compound  space group  case  functional  result  lab value
rhombohedral BaNi4O8  R-3m, rhombohedral  (0001) slab  r2SCAN+U  ΔE_ads(NH3) at a metal/metalloid cation site -1.01 eV  -
hexagonal Re7B3  P6_3mc, hexagonal  -  r2SCAN meta-GGA  atomic volume 12 Å3/atom  -
tetragonal Ca2SnO4  P4_122, tetragonal  -  HSE06 hybrid DFT  calculated minimum vertical gap between the valence and conduction bands 4.67 eV; density 4.29 g cm⁻³; E_compound − E_competing phases 27 meV/atom  Ca2SnO4 (Pbam): band gap 5.05 eV
orthorhombic PtSbTe  Pbca, orthorhombic  -  r2SCAN+rVV10  density 10.16 g cm⁻³; E_compound − E_competing phases 78 meV/atom; cohesive energy Ec 4.21 eV per atom; density of states at the Fermi energy 0.53 per eV per atom  -
rhombohedral Ta2V3Os  R-3m, rhombohedral  (0001) slab  learned potential, on a structure that it relaxed and DFT didn't  E_ads of CO (MLIP energy and geometry, no DFT relaxation) -2.85 eV  -
monoclinic AgMg15Si8O32  C2/m, monoclinic  -  r2SCAN0  ΔHf -2.9 eV per atom  -
B6P  R-3m  element: P  r2SCAN, initial state alone  mean P 2p3/2 core-electron binding energy (CEBE) neglecting final-state effects 127.43 eV; span of 2p3/2 core-level energies over all phosphorus sites without final-state effects 0.00 eV  -
orthorhombic CaY3Au2  Pmc2_1, orthorhombic  -  r2SCAN meta-GGA  atomic volume 27 Å3/atom  -